C5 Mo1 Si3 Ti1 (No. 156) (ε_biax = -1% in the (0001) plane) was studied in PBEsol, where its density of states within about 0.2 eV of the Fermi level equals 0.332 states/eV per atom, its energy relative to the unstrained cell equals 3.255 meV/atom and its mean in-plane stress, positive in tension equals -4.617 GPa. Bi1 Ir1 O6 Sr2 (No. 2) was studied in LDA (remark: not the ground state), where its density of states within about 0.2 eV of the Fermi level equals 0.615 states/eV per atom, its spin polarisation near the Fermi level equals -15.22 % and its largest spin moment on one atom equals 0.435 μB. Within LDA, Al1 Ti5 (No. 187) (10 GPa) is found to have a density of states within about 0.2 eV of the Fermi level of 0.935 states/eV per atom. Al1 Cu4 Ti1 (No. 216) was studied in PBEsol, where its density of states within about 0.2 eV of the Fermi level equals 0.922 states/eV per atom, its shear modulus (Hill average) equals 62.93 GPa, its Young's modulus (Hill average) equals 166.2 GPa, its elastic constant C11 equals 207.8 GPa, its elastic constant C12 equals 127.5 GPa and its elastic constant C44 equals 85.08 GPa. Sn3Si7 (I-4m2) (-1.5% biaxial strain in the (001) plane, other dimensions held) was studied in HSE12s, where its density of states within about 0.2 eV of the Fermi level equals 0.087 states/eV per atom, its energy relative to the unstrained cell equals 6.323 meV/atom and its mean in-plane stress, positive in tension equals -2.905 GPa. Au1 In2 Pd3 (No. 38) was studied in N12, where its density of states within about 0.2 eV of the Fermi level equals 0.319 states/eV per atom. Within rMS-RPBEl, Cd1 Ni1 Rh1 Tl1 (No. 216) is found to have a density of states within about 0.2 eV of the Fermi level of 0.653 states/eV per atom and a mean Fermi velocity of 4.249 10⁵ m/s. Al4 Cr3 Fe1 (No. 123) was studied in vdW-DF-C09 (remark: not the ground state), where its density of states within about 0.2 eV of the Fermi level equals 0.771 states/eV per atom, its spin polarisation near the Fermi level equals -37.13 % and its largest spin moment on one atom equals 2.586 μB. Within r2SCAN, Ba4CuZn (P4/mmm) is found to have a density of states within about 0.2 eV of the Fermi level of 1.093 states/eV per atom. Ga1 O1 Sn2 (No. 160) was studied in vdW-DF3-opt1, where its density of states within about 0.2 eV of the Fermi level equals 0.381 states/eV per atom and its mean Fermi velocity equals 8.081 10⁵ m/s. Within HSE06, TaPd2 (Immm) (+3.6% biaxial strain in the (001) plane) (remark: doubtful: the average over energy may be far from the value at the Fermi level itself, and can even change the other way) is found to have a density of states within about 0.2 eV of the Fermi level of 0.460 states/eV per atom. Within HSE06, Au2 Cu1 Si1 (No. 123) is found to have a density of states within about 0.2 eV of the Fermi level of 0.259 states/eV per atom and a mean Fermi velocity of 10.36 10⁵ m/s. Within r2SCAN, CoCuSn2 (I-4m2) is found to have a density of states within about 0.2 eV of the Fermi level of 0.400 states/eV per atom, a mean Fermi velocity of 6.204 10⁵ m/s, a spin polarisation near the Fermi level of -7.93 % and a largest spin moment on one atom of 1.571 μB. Within LAK, Cu1 Ga2 Pd3 (No. 123) is found to have a density of states within about 0.2 eV of the Fermi level of 0.392 states/eV per atom. Ba1 Ge6 Pt2 Sr1 (No. 38) (uniaxial strain ∥ [001]: -0.5%) was studied in rev-vdW-DF2, where its density of states within about 0.2 eV of the Fermi level equals 0.328 states/eV per atom, its energy relative to the unstrained cell equals 0.133 meV/atom and its uniaxial stress, positive in tension equals -0.453 GPa. Within r²SCAN+rVV10, Ag1 Ga1 Sr1 Zn1 (No. 160) (at the lattice parameters of SrPdZnGa) is found to have a density of states within about 0.2 eV of the Fermi level of 0.447 states/eV per atom and a mean Fermi velocity of 6.236 10⁵ m/s. NiSi2 (I4/mcm) (on the lattice of NiAl2) was studied in HISS, where its density of states within about 0.2 eV of the Fermi level equals 0.248 states/eV per atom. Within PBEsol, Ag3 La2 Pt4 Zn1 (No. 21) (ε_biax = -1% in the (100) plane) is found to have a density of states within about 0.2 eV of the Fermi level of 0.390 states/eV per atom, an energy relative to the unstrained cell of 2.386 meV/atom and a mean in-plane stress, positive in tension of -1.932 GPa. LaYSeP (R3m) was studied in LDA, where its density of states within about 0.2 eV of the Fermi level equals 0.329 states/eV per atom and its mean Fermi velocity equals 7.118 10⁵ m/s. Within r2SCAN, Mo3 Nb2 Ti1 (No. 35) is found to have a density of states within about 0.2 eV of the Fermi level of 0.966 states/eV per atom, a Drude plasma energy (mean over directions) of 5.973 eV and a resistivity times mean free path, ρλ (mean over directions) of 7.476 10⁻¹⁶ Ω m². Mg5 Sr1 (No. 191) was studied in PBEsol, where its density of states within about 0.2 eV of the Fermi level equals 0.576 states/eV per atom. niobium digermanide (No. 139) was studied in PBEsol, where its density of states within about 0.2 eV of the Fermi level equals 0.309 states/eV per atom, its mean Fermi velocity equals 6.906 10⁵ m/s, its shear modulus (Hill average) equals 124.3 GPa, its Young's modulus (Hill average) equals 294.3 GPa, its elastic constant C11 equals 248.4 GPa and its elastic constant C12 equals 125.5 GPa. Within HSE06, Co1 Mg2 Sn1 (No. 194) (uniaxial strain ∥ [11-20]: +2%, transverse dimensions constant) is found to have a density of states within about 0.2 eV of the Fermi level of 0.417 states/eV per atom, an energy relative to the unstrained cell of 3.449 meV/atom and a uniaxial stress, positive in tension of 3.043 GPa. Within HSE06, Mo1 Ru1 (No. 59) is found to have a density of states within about 0.2 eV of the Fermi level of 0.628 states/eV per atom and a mean Fermi velocity of 5.772 10⁵ m/s. Ag1 Au1 La1 Mg1 (No. 160) was studied in N12, where its density of states within about 0.2 eV of the Fermi level equals 0.758 states/eV per atom and its mean Fermi velocity equals 4.645 10⁵ m/s. Within HSE06, Ag1 Cu2 Pd3 (No. 123) is found to have a density of states within about 0.2 eV of the Fermi level of 0.214 states/eV per atom. BaAu2Sn2 (I4/mmm) was studied in SCAN, where its density of states within about 0.2 eV of the Fermi level equals 0.422 states/eV per atom. L10 VIr (P4/mmm) was studied in PBEsol, where its density of states within about 0.2 eV of the Fermi level equals 1.063 states/eV per atom and its mean Fermi velocity equals 4.557 10⁵ m/s. Within HSE06, Cu3 In2 Pd1 Zr2 (No. 115) is found to have a density of states within about 0.2 eV of the Fermi level of 0.198 states/eV per atom. Within v2-sregTM, Nb1 Ru3 Si2 (No. 123) is found to have a density of states within about 0.2 eV of the Fermi level of 0.535 states/eV per atom. Within PBEsol, BaCuAl3 (I4mm) is found to have a density of states within about 0.2 eV of the Fermi level of 0.473 states/eV per atom, a shear modulus (Hill average) of 36.57 GPa, a Young's modulus (Hill average) of 91.71 GPa, an elastic constant C11 of 114.9 GPa, an elastic constant C12 of 20.19 GPa and an elastic constant C13 of 50.54 GPa. Ag2HgSiSe3Te (Cm) (+1.5% biaxial strain in the (001) plane) was studied in PBEsol, where its density of states within about 0.2 eV of the Fermi level equals 0.070 states/eV per atom, its energy relative to the unstrained cell equals 1.467 meV/atom and its mean in-plane stress, positive in tension equals 0.587 GPa.